Computed values

According to r2SCAN+rVV10, the etch step (*O)3Si(CH3) + H2O(g) → (*O)2Si(CH3)(OH) + *OH (H2O breaking the Si-O back bond) on amorphous SiO2 with 4.1 Si-CH3 per nm² (at the Si that starts bonded to O at 1.61, O at 1.64, O at 1.66 and C at 1.84 Å, whose 1.66 Å bond breaks, 1.45 nm² cell) (remark: may include the release of crowding strain; one patch of a glass that a learned potential made; one site of one small amorphous model) has a calculated energy gap Eg of the thin slab with its surface states after reaction, before product desorption of 5.93 eV.
At the r2SCAN+rVV10 level, an isolated Pd adatom on one pseudomorphic Pd layer grown on Mo(110) (remark: the added element's arrangement is assumed) shows a nearest-neighbor Pd distance at the lowest-energy site of 2.59 Å, a height above the topmost atom of the clean surface at the most stable adsorption site of 1.88 Å, a QTAIM (Bader) charge at the minimum-energy site of -0.13 e and an unsigned Hirshfeld spin moment of the adatom in its ground-state adsorption site of 0.00 Bohr magnetons.
According to r2SCAN meta-GGA, an O atom (of a hydroxyl; neighbours Zn at 2.08 Å (which has 5 O), Zn at 2.11 Å (4 O), In at 2.19 Å (5 O); H at 0.975 Å; 0.98 Å from the defect) at interstitial H (charge +1; as a hydroxyl; nearest metals Zn at 2.5 Å, Zn at 2.5 Å, In at 2.7 Å, Ga at 3.0 Å and Ga at 3.0 Å) in a-InGaZnO4 cooled at a rate of 270 × 10¹² K/s (remark: not checked against measurements; a learned potential made the glass; without the cell's charged background, about 0.2 eV higher per unit of positive charge; with the core hole its sign may differ) has an O 1s binding energy shift in the initial-state approximation, relative to the O mean in the pristine film of 1.20 eV and a defect-induced initial-state shift in the O 1s binding energy of the same atom of 1.99 eV.
According to PBEsol ΔSCF on r2SCAN+rVV10 geometries, a Cl atom (in Cl4Mo; bonded to Mo, and to Si of the surface; one of 2 alike) of reacted MoCl5 (split into Cl4Mo (on Ni and Si) and Cl (on Si)) on clean NiSi(010) (Pnma setting, b the shortest axis) (coverage 0.89 per nm²) (remark: not checked against measurements; the thin slab distorts; the surface is metastable, as it has a lower form; other products may be lower) has a BE(Cl 2p3/2) + Φ(adsorbate-free surface) − BE(Cl 2p3/2, Cl bonded to H in HCl gas) of -3.63 eV.
At the ωB97M-V//ωB97X-D3(BJ) level, the gas-phase dissociative electron attachment e⁻ + Si(OH)2(OMe)2 → Si(OH)2(OMe) + OCH3⁻ (remark: not checked against measurements) shows a thermodynamic threshold (T = 0 K) of 3.87 eV.
At the r2SCAN+rVV10 level, the reaction GeH3Cl(g) → GeH3* + Cl* (dissociative adsorption) at the two atoms of one dimer (bare Si and bare Si) on otherwise Cl-passivated Si(001)-(2 × 1) surface (2.36 nm² cell) shows a length of the newly formed Ge–Si bond in the product of 2.40 Å and a length of the newly formed Cl–Si bond in the product of 2.06 Å.
At the r2SCAN meta-GGA level, cubic In2PdLi (space group Fm-3m, #225) shows a length of lattice vector a of 6.5544 Å.
At the transition-state theory on HSE06-D3(BJ)//r2SCAN+rVV10 level, WF6 adsorbed on a full inhibitor layer of acetic acid (bound by AcOH + NH2* → C2H3O2* + NH3; 4.3 per nm²), less one molecule per cell, on a-Si3N4 surface bearing 4.3 NH2 groups and 4.3 NH groups per nm² (1.16 nm² cell, gas at 10 Pa) (remark: not checked against measurements; one patch of a glass that a learned potential made; the slab has a lower form; with estimated vibrations) shows a lg θeq for molecular adsorption at 400 °C, with no reactions considered of -8.3.
According to r2SCAN+rVV10, the reaction Si-O + H2O → Si-OH + H-O of one molecule with one Si-O bond in organosilicate glass (SiCOH) with one methyl group to three Si (modelled as Si30C10O55H30) (at one 1.6 Å bond picked as typical, with the attacked Si bonded to 4 O, and the leaving O to 2 Si at an angle of 164° to the bond, at the transition state) (remark: the glass is a bond-switching model; a higher saddle may lie on the way) has a net atomic charge on the attacked Si (Bader) of 3.27 e, a Bader charge on the leaving O atom of -1.54 e, a Bader charge q of the O from the incoming molecule of -1.38 e and a QTAIM charge of the transferred H atom of 0.66 e.
According to r2SCAN+rVV10, the band of the bend of OH bonded to Hf (3 modes per cell) on hydroxylated m-HfO2(-111) with 2.3 terminal OH, 2.3 bridging OH and 2.3 adsorbed H2O per nm² (1.3 nm² cell) (remark: not checked against measurements) has an out-of-plane IR intensity per cell of 36 km/mol.
At the scalar-relativistic CCSD(T) level, a two-atom system of uncharged V and Zn in free space (lowest electronic state found, relative to the separate atoms) (remark: not checked against measurements) shows an interatomic potential at 0.6 Å of 614.9 eV, an interatomic potential at 0.7 Å of 352.2 eV, an interatomic potential at 0.8 Å of 215.5 eV, an interatomic potential at 0.9 Å of 136.5 eV, an interatomic potential at 1 Å of 87.67 eV and an interatomic potential at 1.1 Å of 56.48 eV.
At the harmonic transition-state theory on optB88-vdW//rev-vdW-DF2 level, *CF3CO → *CCF3 + *O over Ir(111) (remark: the same calculation in rev-vdW-DF2 missed its lab check on barriers) shows a log10 of the forward rate constant in s⁻¹ at 200 °C of -2.1, a log10 of the forward rate constant in s⁻¹ at 300 °C of 0.5, a log10 of the forward rate constant in s⁻¹ at 400 °C of 2.4 and a log10 of the site-normalized backward rate constant in s⁻¹ at unit coverages, 300 °C of -3.0.
According to RPBE//r2SCAN+rVV10, the etch step *RuF + *F → RuF2(g) (the Ru is an adatom, and takes F from the terrace) on Ru(0001) with 1.0 F per nm² on its terrace (1.01 nm² cell) (remark: not checked against measurements; a higher saddle may lie on the way; the open-shell product is less sure) has a maximum energy climb along the path through desorption, from any state to a later one of 3.31 eV.
According to r2SCAN+rVV10//rev-vdW-DF2, the elementary step SiCl3N(C(CH3)(NCH(CH3)2))(CH(CH3)2)* → SiCl2N(C(CH3)(NCH(CH3)2))(CH(CH3)2)* + Cl* over CoSi2(111) with Si termination (remark: not checked against measurements; a lower, chelated state may have been missed) has an energy of reaction with all species adsorbed separately of -1.88 eV.
At the r2SCAN+rVV10 level, one triplet O2 molecule in amorphous SiBCN network in which 8% of the atoms are hydrogen (simulation cell Si28B24N54C8H10) (at one cell's lowest site, centred 3 Å from the nearest atom of the undisturbed glass, closest contact O to H 2.94 Å, at rest) (remark: the glass is a bond-switching model; bonds of the glass change; the search can miss sites where the gas takes an electron or reacts; counted from a lower form of the glass) shows a highest harmonic eigenfrequency of the guest with the glass immobilised of 1600 cm-1, a guest harm. vib. freq. (2nd highest, glass fixed) of 110 cm-1, a guest harm. vib. freq. (3rd highest, glass fixed) of 90 cm-1, a harmonic wavenumber ν̃ of the 4th highest guest mode in a rigid glass matrix of 70 cm-1, a harmonic wavenumber ν̃ of the 5th highest guest mode in a rigid glass matrix of 60 cm-1 and a harmonic wavenumber ν̃ of the 6th highest guest mode in a rigid glass matrix of 50 cm-1.
According to r2SCAN ΔSCF on HSE06 geometries, a Si atom (bonded to 1 O at 1.64 Å and 3 N at 1.73 to 1.79 Å; 1.3 Å into the amorphous Si2N2O from the interface) in a stack of Si2N2O/Si(001) (remark: atoms' shifts narrowly missed their lab check; one small model of the interface; the frozen core made Si's shifts 12% too large in test molecules; includes this model's interface dipole) has a Si 2p core-level shift with respect to the mean binding energy in the silicon interior of 2.92 eV.